formula, symmetry, case, functional, remark, work function Φ [eV]
intermetallic SrCa (110), P4/mmm, film 11.5 angstroms in thickness, r2SCAN+D4, -, 2.56
HfVSi₄ (hafnium vanadium silicide), Amm2, "(010) surface, film 7.1 angstroms in thickness", r2SCAN, -, 4.66
intermetallic TiMoAl₄ (001), C2/m, film 18.1 angstroms in thickness, r2SCAN, -, 4.22
MoSeTe, P6₃mc, "nanosheet, 4 monolayers", LDA, doubtful, 5.64
GaTa4Se8, F-43m, "(001) surface, 5.2 Å film", r2SCAN+rVV10, -, 4.78
intermetallic TaMo₂ (100), Fmmm, film 4.8 angstroms in thickness, PBEsol, -, 4.10
marcasite-type ruthenium diantimonide (100), Pnnm, film 12.0 angstroms in thickness, PBE, -, 4.53
CaC2-type lutetium dicarbide (100), -, film 7.0 angstroms in thickness, revPBE+D3(BJ), -, 3.32